Calculated properties

PET-MAD-S 1.6 (machine-learned potential) gives ordered Cd0.8Zn0.2S0.8Te0.2 in I-4m2, No. 119 a lowest optical phonon at the zone centre (negative if imaginary) of 31.33 cm⁻¹, a mean lattice thermal conductivity at 300 K of 3.961 W/(m K), a lattice thermal conductivity across the c axis at 300 K of 4.765 W/(m K) and a mean lattice thermal conductivity at 300 K with a single isotope of each element of 4.050 W/(m K).

PET-MAD-S 1.6 (machine-learned potential) gives In2B4As3Sb3 in P3m1, No. 156 a lowest optical phonon at the zone centre (negative if imaginary) of 28.41 cm⁻¹.